1. amorphous Ga-Zn-O with Ga:Zn = 1:5, Zn atom (bonded to 4 O and 1 H; to 4 O without the defect; 2.02 Å from the defect) at interstitial H (charge -1; as H on metal; nearest metals Zn at 1.7 Å, Zn at 2.0 Å, Zn at 2.4 Å, Zn at 2.5 Å and Zn at 2.9 Å): HSE06 on r2SCAN geometries (remark: such values missed their lab check; a learned potential made the glass; usually not the lowest form at this charge) quadrupole coupling C_Q of ⁶⁷Zn -17.2 MHz
2. amorphous In-Zn oxide (In:Zn = 1:5), Zn atom (bonded to 5 O at 2.01 to 2.16 Å), defect-free, quenched sample 4: HSE06 on r2SCAN geometries (remark: such values missed their lab check; a learned potential made the glass) quadrupole coupling C_Q of ⁶⁷Zn 20.2 MHz
3. amorphous Ga-Zn-O with Ga:Zn = 1:2, Zn atom (bonded to 4 O; 2.39 Å from the defect) at interstitial H (charge -1; as a hydroxyl; nearest metals Zn at 2.3 Å, Zn at 2.4 Å, Zn at 2.4 Å, Zn at 2.7 Å and Ga at 2.9 Å): HSE06 on r2SCAN geometries (remark: such values missed their lab check; a learned potential made the glass; it may ionize in a larger cell; metals trap two of the electrons, and in HSE06 such forms are almost never as stable as charge +1; includes a lasting rearrangement of the glass) quadrupole coupling C_Q of ⁶⁷Zn -25.8 MHz